Computed values

r²SCAN+rVV10 gives Pm-3m ScRh3(100) on R-3m Ba3Nb2O8(01-12) a shortest distance across the interface of 2.03 angstrom and an interface dipole of 1.60 eV.
r²SCAN+rVV10 predicts that fcc Cu(111)/orthorhombic SrCaGe(100) has a shortest distance across the interface of 2.71 angstrom and an interface dipole of 2.65 eV.
r²SCAN+rVV10 gives fcc Au(100)/orthorhombic SrH₂(011), fit 3 a shortest distance across the interface of 1.70 angstrom and an interface dipole of 2.23 eV.
r²SCAN+rVV10 predicts that tetragonal YSi₂(001)/cubic CdS(110) has a shortest distance across the interface of 2.54 angstrom and an interface dipole of -0.190 eV.
r²SCAN+rVV10 gives Fm-3m Ag(110) on Pnma YScO3(001) a shortest distance across the interface of 2.22 angstrom and an interface dipole of 0.0754 eV.
r²SCAN+rVV10 gives hexagonal Hf(10-11)/tetragonal SnO₂(101) a shortest distance across the interface of 1.99 angstrom and an interface dipole of -1.34 eV.
r²SCAN+rVV10 predicts that trigonal Ni₂In₃(0001)/orthorhombic Pd₃Te₂(010), fit 4 has a shortest distance across the interface of 2.51 angstrom and a contact potential difference Φ(Ni₂In₃) − Φ(Pd₃Te₂) of -0.400 eV.
r²SCAN+rVV10 gives trigonal Ti₆O(0001)/antifluorite K₂S(111) a shortest distance across the interface of 2.49 angstrom and an interface dipole of 4.10 eV.
r²SCAN+rVV10 gives R-3 MnTiO3(01-12) on P3221 SiO2(10-10) a shortest distance across the interface of 1.62 angstrom.
r²SCAN+rVV10 predicts that Fm-3m Cu(111) on P63mc ZnS(0001)A [4H polytype] has a shortest distance across the interface of 2.16 angstrom and an interface dipole of -0.401 eV.
r²SCAN+rVV10 predicts that Fm-3m Ag(110) on Immm LiC(112), fit 4 has a shortest distance across the interface of 2.19 angstrom and an interface dipole of 1.11 eV.
r²SCAN+rVV10 predicts that cubic C(111)/cubic BaF₂(111) has a shortest distance across the interface of 1.52 angstrom.